Calculated properties

- LiSbTe$_2$ (#166), neutral antisite Li on the Sb sublattice ($\mathrm{Li_{Sb}}$), under -1% of biaxial strain in the (0001) plane (on the ordered crystal's own axes), 28-atom cell, from the pure elements: r²SCAN (remark: doubtful: it includes the strain energy of another functional's geometry) formation energy E$_f$ -1.02 eV